clean GaAs (110), neutral S atom on As's site, A = 1.35 nm² per surface cell by r²SCAN+rVV10 → bond-averaged d(S–host) for S in the surface atomic layer 2.39 angstrom, avg. S-host bond length (S in atomic layer 2) 2.46 angstrom, ⟨d(S–host)⟩ for S in atomic layer 3 2.49 angstrom, average sulfur–host bond distance in the fourth atomic layer 2.47 angstrom, mean distance from sulfur in the sixth atomic layer to its bonded host neighbours 2.47 angstrom